## boron nitride in F-43m, no. 216, Ti substitutional on B (Ti_{B}), charge -1, spin 1, about Td symmetry, nucleus: N with 4 B at 1.53 to 1.57 Å, 4.0 Å from the atom with the most spin, mean of 12 alike
DD-PBE0 on HSE06 geometries results
¹⁴N Fermi contact hyperfine constant: 1.14 MHz
¹⁴N dipolar HFCC A_dip (A∥ = A_iso + 2A_dip): 0.12 MHz
¹⁴N nuclear quadrupole coupling constant: -0.56 MHz
Voronoi spin population of the atom: 0.003 electrons

## wurtzite aluminium nitride, Ag substitutional on Al (Ag_{Al}), charge -1, spin 1/2, about C3v symmetry, nucleus: N with 4 Al at 1.91 Å, 5.19 Å from the atom with the most spin
PBEsol on HSE06 geometries results
¹⁴N Fermi contact hyperfine constant: 6.73 MHz
¹⁴N dipolar HFCC A_dip (A∥ = A_iso + 2A_dip): 1.62 MHz
¹⁴N nuclear quadrupole coupling constant: 0.23 MHz
Voronoi spin population of the atom: 0.034 electrons

## wurtzite gallium mononitride, defect pair of a Fe substitutional on Ga and a F substitutional on N (Fe_{Ga}–F_{N}), charge +1, spin 2, about Cs symmetry, nucleus: N with 3 Ga at 1.91 to 1.94 Å and 1 Fe at 1.95 Å, 1.95 Å from the atom with the most spin
HSE06 results
¹⁴N Fermi contact hyperfine constant: 2.14 MHz
¹⁴N dipolar HFCC A_dip (A∥ = A_iso + 2A_dip): 0.51 MHz
¹⁴N nuclear quadrupole coupling constant: -1.21 MHz
EFG asymmetry (Vxx − Vyy)/Vzz: 0.08
Voronoi spin population of the atom: 0.090 electrons
PAW-sphere s spin population of the atom: 0.003 electrons